First-principles data

crystal  space group  case  theory  remark  result
Sr2AlGeAs  P-1  V_Al^{×} defect, 30-atom cell, chemical potentials of the pure elements  r2SCAN+D3(BJ)-ATM  doubtful: it includes the strain energy of another functional's geometry  defect formation energy 1.48 eV
palladium zirconium arsenide (PdZrAs2)  -  (100)-oriented slab, about 8 Å thick, orientation given in the ordered crystal's axes, with platinum in place of the outermost palladium  GGA-PBEsol  -  calculated band gap 0.00 eV
ZrNbCN  Pmm2  V_Nb^{×} defect (next to 4 C and 2 N), calculated in a cell of 32 atoms  r²SCAN  -  mean outward shift of the defect site's first shell of neighbours 0.048 Å; largest shift of a host atom 0.101 Å
hexagonal YGaO3  P6_3cm  Cd_Y defect (site 1 of 2), substitution level 1/6  TASK  -  net spin moment of the cell 1 μB; largest spin moment on one atom 0.119 μB
tin platinum oxide (SnPtO4)  I4_1md  S_O defect (next to 1 Pt and 2 Sn), substitution level 1/16  BLYP  -  calculated widest gap near the Fermi level 0.650 eV; calculated gap between filled and empty levels 0.650 eV
In3NP2  Imm2  Se_P defect, substitution level 1/10  HSE  -  substitution energy -0.21 eV
FeSeS  P21/c  (010) surface, 5.5 Å film  r²SCAN  -  ionization potential 5.22 eV
indium rhenium selenide (In6ReSe7)  P1  pair in the far arrangement  r2SCAN+rVV10  -  shortest distance between the two Re atoms 5.294 Å
AlBN2  P3m1  Ge_B defect, substitution level 1/9  DFT-LDA  doubtful: it includes the strain energy of another functional's geometry  substitution energy 2.80 eV
Mg-Zn-Ga compound Mg3Zn3Ga2  Cmcm  -  r²SCAN  -  lattice constant a 4.182 Å; lattice constant b 10.14 Å; lattice constant c 13.45 Å; density 4.757 g/cm³; mean distance to the nearest neighbour 2.623 Å; shortest distance between two atoms 2.471 Å
scandium copper silicide (Sc2Cu2Si3)  P2_1/m  Cu_Sc^{×} defect (12-fold site), calculated in a cell of 28 atoms  DFT-LDA  -  density of states within about 0.4 eV of the Fermi level 0.263 states/eV per atom
LaAgOSe  P4/nmm  -  MS0  -  calculated widest gap near the Fermi level 1.648 eV; calculated gap between filled and empty levels 1.648 eV
Cd2Zn2SSe3  P3m1  Br_Se defect (next to 4 Zn), substitution level 1/12  HSE  -  calculated widest gap near the Fermi level 1.642 eV; calculated gap between filled and empty levels 0.000 eV
In2PSb  P-3m1  -  HSE  -  density of states within about 0.4 eV of the Fermi level 0.336 states/eV per atom
CuIn2AsS2  I-4m2  P_S defect, substitution level 1/10  HSE  -  calculated widest gap near the Fermi level 0.612 eV; calculated gap between filled and empty levels 0.000 eV
Ni-Pt compound NiPt  I4_1/amd  (001) face, thickness t = 3.8 Å  CHGNet 0.3.0 (machine-learned potential)  -  surface energy 1.56 J/m²
YScCS (11-20) surface  R3m  thickness t = 3.6 Å  r²SCAN  -  mean distance to the nearest neighbour 2.217 Å; distance between the film's outermost nuclei 2.302 Å; shortest distance between two atoms 2.058 Å
HZn2PO5  P-1  Sb_Zn defect (site 2 of 2), 12.5% Sb doping  r²SCAN  -  net spin moment of the cell 1 μB; largest spin moment on one atom 0.368 μB
Ta-W-Mo compound Ta3W2Mo  P3m1  (11-20) face, thickness t = 6.8 Å  r²SCAN  -  calculated band gap 0.00 eV
Ir-Al compound Ir4Al  I4/m  -  GGA-PBEsol  -  lowest optical phonon at the zone centre (negative if imaginary) 129.2 cm⁻¹
delafossite ScAgO2 (11-20) surface  R-3m  thickness t = 9.6 Å  DFT-LDA  -  electron affinity 3.10 eV
Mg-Cu compound Mg5Cu  P-62m  -  rVV10  doubtful: it includes the strain energy of another functional's geometry  energy of formation 0.00 eV per atom
V4AgGaC2  P-6m2  -  GGA-PBEsol  -  elastic constant C33 315.3 GPa; elastic constant C44 81.43 GPa; Poisson's ratio (Hill average) 0.262; longitudinal speed of sound in a polycrystal 6.749 km/s; transverse speed of sound in a polycrystal 3.832 km/s; elastic Debye temperature 555.7 K
Ba2ZnAsBi  P2_1/m  -  r²SCAN  -  mean electron mass 0.24 electron masses